{"compound": "Si(001) with an overlayer of HfO2", "system": "Hf atom (bonded to 5 O at 1.99 to 2.25 Å; 2.0 Å from the defect's centre; 2.7 Å into the amorphous HfO2 from the interface) at an O vacancy (charge 0; 4.2 Å into the amorphous HfO2 from the interface) in a stack", "method": "PBEsol ΔSCF on HSE06 geometries", "remark": "atoms' shifts narrowly missed their lab check; one small model of the interface; without the defect, a final state kept from drawing electrons into an empty level; the frozen core made Hf's shifts 21% too large in test molecules", "core-level Hf 4f binding-energy shift (relative to the same atom without the defect) [eV]": -0.54, "initial-state part of the Hf 4f shift (relative to the same atom without the defect) [eV]": -0.05, "final-state (screening) part of the Hf 4f shift (relative to the same atom without the defect) [eV]": -0.49}
{"compound": "TiN(001)/m-HfO2(010)/TiN(001) stack with 3.7 extra O atoms per nm²", "system": "Hf atom (bonded to 6 O at 1.99 to 2.21 Å; bonded to the added O; 3.1 Å into the monoclinic HfO2(010) from the electrode's outer plane) at interstitial O (1.7 Å into the monoclinic HfO2(010) from the electrode's outer plane) in a stack", "method": "PBEsol ΔSCF on r2SCAN geometries", "remark": "atoms' shifts narrowly missed their lab check; one small model of the interface; includes a wider rearrangement of the stack; the frozen core made Hf's shifts 21% too large in test molecules", "core-level Hf 4f binding-energy shift (relative to the same atom without the defect) [eV]": -0.46, "initial-state part of the Hf 4f shift (relative to the same atom without the defect) [eV]": -0.44, "final-state (screening) part of the Hf 4f shift (relative to the same atom without the defect) [eV]": -0.02}
{"compound": "orthorhombic HfO2(100) slab supported on non-crystalline SiO2", "system": "Hf atom (bonded to 7 O at 2.04 to 2.23 Å; 6.3 Å into the orthorhombic HfO2 from the interface) in a stack", "method": "r2SCAN ΔSCF on HSE06 geometries", "remark": "atoms' shifts narrowly missed their lab check; one small model of the interface; the frozen core made Hf's shifts 21% too large in test molecules", "core-level Hf 4f binding-energy shift (relative to the mean line inside the orthorhombic HfO2) [eV]": -0.01}
{"compound": "monoclinic hafnium oxide", "space_group": "P21/c, #14", "system": "N–Sn defect pair (NO–SnHf), charge -1, on the O site with 4 Hf at 2.14 to 2.25 Å, atom: Hf with 6 O at 2.06 to 2.26 Å and 1 N at 2.19 Å, 2.2 Å from the defect", "method": "HSE06 ΔSCF on r2SCAN geometries", "remark": "such values missed their lab check, which had only other elements; the frozen core may make Hf's shifts 10 to 20% too large", "core-level Hf 4f binding-energy shift (relative to the perfect crystal) [eV]": -0.66}
{"compound": "orthorhombic Hf0.5Zr0.5O2(100) slab supported on non-crystalline SiO2", "system": "Hf atom (bonded to 6 O at 2.10 to 2.18 Å; 2.2 Å from the defect's centre; 4.1 Å into the orthorhombic Hf0.5Zr0.5O2 from the interface) at an O vacancy (charge +1; spin moment 1 μB; 3.0 Å into the orthorhombic Hf0.5Zr0.5O2 from the interface) in a stack", "method": "PBEsol ΔSCF on HSE06 geometries", "remark": "atoms' shifts narrowly missed their lab check; one small model of the interface; the alloy is an ordered stand-in; the mean of any spin-split line; the frozen core made Hf's shifts 21% too large in test molecules", "core-level Hf 4f binding-energy shift (relative to the mean line inside the orthorhombic Hf0.5Zr0.5O2 without the defect) [eV]": -0.22}
{"compound": "HZO", "space_group": "Pc, #7", "system": "Y at the Zr position (YZr), polar orthorhombic phase, Hf and Zr in alternate (001) planes, charge -1, atom: Hf with 7 O at 2.04 to 2.28 Å, 3.7 Å from the defect", "method": "HSE06 ΔSCF on r2SCAN geometries", "remark": "such values missed their lab check, which had only other elements; the frozen core may make Hf's shifts 10 to 20% too large", "core-level Hf 4f binding-energy shift (relative to the perfect crystal) [eV]": -0.24}
{"compound": "HfO2/GaAs(110) stack", "system": "Hf atom (bonded to 7 O at 2.01 to 2.24 Å; 3.0 Å into the amorphous HfO2 from the interface) in a stack", "method": "HSE06 ΔSCF", "remark": "atoms' shifts narrowly missed their lab check; one small model of the interface; the frozen core made Hf's shifts 21% too large in test molecules", "core-level Hf 4f binding-energy shift (relative to the mean line inside the amorphous HfO2) [eV]": -0.16}
{"compound": "all-amorphous HfO2-on-InGaZn4O7 stack", "system": "Hf atom (bonded to 5 O at 1.94 to 2.19 Å; 0.6 Å into the amorphous HfO2 from the interface) in a stack", "method": "HSE06 ΔSCF", "remark": "atoms' shifts narrowly missed their lab check; one small model of the interface; the frozen core made Hf's shifts 21% too large in test molecules", "core-level Hf 4f binding-energy shift (relative to the mean line inside the amorphous HfO2) [eV]": -0.28}